## strontium sulfite (SrSO3) (space group No. 11)
r2SCAN results
mean Bader charge on strontium atoms: 1.69 e
mean Bader charge on sulfur atoms: 2.59 e
mean Bader charge on oxygen atoms: -1.43 e

## C22H26O4 (space group No. 2)
r2SCAN+rVV10 results
mean Bader charge on carbon atoms: 0.17 e
mean Bader charge on hydrogen atoms: 0.04 e
mean Bader charge on oxygen atoms: -1.21 e

## CrPdAl2 (space group No. 123)
r2SCAN results
mean Bader charge on chromium atoms: -0.28 e
mean Bader charge on palladium atoms: -1.94 e
mean Bader charge on aluminum atoms: 1.11 e

## garnet-type Ca3Zn3Te2O12
r2SCAN results
mean Bader charge on calcium atoms: 1.63 e
mean Bader charge on zinc atoms: 1.33 e
mean Bader charge on tellurium atoms: 3.44 e
mean Bader charge on oxygen atoms: -1.31 e